{"formula": "Tl3MoBrF5", "sg": "Cm", "case": "wavelength: 193", "xc": "HSE06 with independent particles", "absorption coefficient at 193 nm on HSE06's bands [per μm]": 61.13, "electronic permittivity by independent particles on HSE06's bands": 3.45, "Abbe number on HSE06's bands": 22.9}
{"formula": "Bi3NbO7", "sg": "P-1, No. 2", "xc": "HSE06", "calculated band gap [eV]": 3.6}
{"formula": "V2Si2O7", "sg": "P-31m, No. 162", "xc": "r2SCAN+U", "bulk modulus [GPa]": 166}
{"formula": "CuO (cupric oxide)", "sg": "Pbam, No. 55", "xc": "r2SCAN+U", "density [g/cm³]": 6.27, "energy above competing phases [meV/atom]": 20, "experiment": "CuO (tenorite, C2/c): density 6.4 g/cm³"}
{"formula": "Cr4Ti5GeO18", "sg": "P-1, No. 2", "xc": "HSEsol", "calculated band gap [eV]": 3.3}
{"formula": "Ba3Zn7O10", "sg": "Cmc2_1, No. 36", "xc": "r²SCAN", "least principal strain coefficient in a field along the polar axis [pC/N]": -35.6, "largest coupling of a shear thickness vibration [%]": 55.1, "largest transverse coefficient e31,f of a clamped film [C/m²]": 4.40, "largest harvesting figure e31,f²/ε [GPa]": 77.5}
{"formula": "Pt2CuAl6", "sg": "P-3m1, No. 164", "xc": "r²SCAN", "density [g/cm³]": 6.80, "energy above competing phases [meV/atom]": 3, "cohesive energy [eV/atom]": 4.80, "states at Fermi level [per eV per atom]": 0.34}
{"formula": "Ca3N2 (calcium nitride)", "sg": "C2/m, No. 12", "case": "temperature: 300", "xc": "r²SCAN", "lattice thermal conductivity along c at 300 K by the Boltzmann equation in r2SCAN [W/(m K)]": 2.37}
{"formula": "KBa2Nb4O12", "sg": "I4/mmm", "xc": "r2SCAN, from the Fermi surface", "mean plasma frequency [eV]": 2.78}
{"formula": "rock-salt magnesium selenide", "sg": "Fm-3m, No. 225", "xc": "Boltzmann equation in r2SCAN", "share of the lattice thermal conductivity that is tunnelling between modes at 300 K by the Boltzmann equation in r2SCAN [%]": 1.02, "ratio of the best direction's lattice thermal conductivity to the worst's at 300 K by the Boltzmann equation in r2SCAN": 1.00, "lattice thermal conductivity in its worst direction at 300 K by the Boltzmann equation in r2SCAN [W/(m K)]": 10.68, "mean width of the phonons, as a share of their frequency, at 300 K by the Boltzmann equation in r2SCAN [%]": 3.22, "mean lattice thermal conductivity in r2SCAN at 300 K [W/(m K)]": 10.68}
{"formula": "CsZnGaTe3", "sg": "C2/c, No. 15", "case": "temperature: 300", "xc": "r²SCAN", "lattice thermal conductivity in its best direction at 300 K by the Boltzmann equation in r2SCAN [W/(m K)]": 0.75, "mean lattice thermal conductivity with one isotope of each element at 300 K by the Boltzmann equation in r2SCAN [W/(m K)]": 0.59, "share of the heat-carrying phonons' scattering that is by four-phonon collisions at 300 K by the Boltzmann equation in r2SCAN [%]": 16.8, "free path beyond which half of the heat is carried at 300 K by the Boltzmann equation in r2SCAN [nm]": 15.4, "lattice thermal conductivity along a at 300 K by the Boltzmann equation in r2SCAN [W/(m K)]": 0.73, "lattice thermal conductivity along b at 300 K by the Boltzmann equation in r2SCAN [W/(m K)]": 0.75}
{"formula": "NaSc3S4", "sg": "R-3m, No. 166", "xc": "r²SCAN", "density [g/cm³]": 3.16, "energy above competing phases [meV/atom]": 7, "cohesive energy [eV/atom]": 5.18, "states at Fermi level [per eV per atom]": 0.41}
{"formula": "DyCu2Ge2", "sg": "I4/mmm, No. 139", "xc": "r²SCAN", "bulk modulus [GPa]": 113}
{"formula": "BiAl2Sn3P2S12Br", "sg": "P1, No. 1", "xc": "r2SCAN+rVV10", "volume [Å³ per atom]": 27}
{"formula": "WMn2", "sg": "P6_3/mmc, No. 194", "xc": "r²SCAN", "shear modulus [GPa]": 121, "Young's modulus [GPa]": 289}
{"formula": "YVB4 (0001)", "sg": "P6/mmm, No. 191", "xc": "r²SCAN", "surface energy [J/m²]": 2.7}
{"formula": "Zr6Ta2Ir5Ag3Sn6Ge2", "sg": "I-43m, No. 217", "xc": "r2SCAN, on the structure from HSEsol, of the electrons alone, at long wavelengths", "refractive index in r2SCAN": 4.224, "birefringence in r2SCAN": 0.000}
{"formula": "wurtzite beryllium telluride", "xc": "HSE06", "calculated least direct gap [eV]": 3.55, "density [g/cm³]": 5.08, "experiment": "BeTe (F-43m): smallest direct gap 4.1 eV (298 K); BeTe (zincblende, F-43m): density 5.09 g/cm³ (calculated (X-ray) density)"}
{"formula": "LuBeCrO4", "sg": "Pnma, No. 62", "xc": "r²SCAN", "largest atomic moment [μB]": 2.42, "magnetisation [T]": 0.00, "lead of parallel spins over the best other order [meV per magnetic atom]": -2}
{"formula": "Sc3MgO", "sg": "Pm-3m, No. 221", "xc": "r²SCAN", "density [g/cm³]": 3.24, "cohesive energy [eV/atom]": 4.65, "states at Fermi level [per eV per atom]": 0.518}
{"formula": "VTeCl3OF4", "sg": "Cm", "xc": "HSE06", "calculated least direct gap [eV]": 4.03, "calculated band gap with spin-orbit coupling [eV]": 4.02}
{"formula": "GdCr2SbO6", "sg": "Pc", "xc": "HSE06", "calculated band gap [eV]": 3.4}
{"formula": "Cd2InAsS2 (1 3 2)", "sg": "Pmn2_1, No. 31", "xc": "r²SCAN", "surface energy [J/m²]": 0.5}
{"formula": "Y3GeS2", "sg": "Immm", "xc": "r²SCAN", "shear modulus [GPa]": 58, "Young's modulus [GPa]": 142}
{"formula": "BeSiO3", "sg": "Aem2", "xc": "HSEsol", "formation energy [eV per atom]": -3.0}
{"formula": "Hg5Zn7S12", "sg": "I-4, No. 82", "xc": "r2SCANh, of the electrons alone, at long wavelengths", "refractive index": 2.494, "birefringence": 0.032}
{"formula": "Al6Ge4O15", "sg": "R3", "xc": "r²SCAN", "magnetic moment [μB per atom]": 0.0}
{"formula": "Sr2CaSn6N6", "sg": "R-3, No. 148", "xc": "r²SCAN", "shear modulus [GPa]": 28, "Young's modulus [GPa]": 67}
{"formula": "(NF3)(CF4)", "sg": "P21/m", "xc": "r2SCAN+rVV10", "volume [Å³ per atom]": 13}
{"formula": "TiTc2Si", "sg": "Fm-3m", "case": "(331) surface", "xc": "r²SCAN", "surface energy [J/m²]": 2.5}
{"formula": "LuBiCl6", "sg": "C2", "xc": "r²SCAN", "shear modulus [GPa]": 4, "Young's modulus [GPa]": 11}
{"formula": "MgZn2NF3", "sg": "P4/mmm, No. 123", "xc": "r²SCAN", "density [g/cm³]": 4.92, "energy above competing phases [meV/atom]": 152, "cohesive energy [eV/atom]": 3.80}